Computed values

Formula & Symmetry & Theory & Enthalpy of mixing ΔH_mix from the Imm2 end members MgCd2S2Te and MgCd2S2Se [meV per atom] \\
\hline
Mg2Cd4S4TeSe & Cm & PBE0-1/3 & 2.815 \\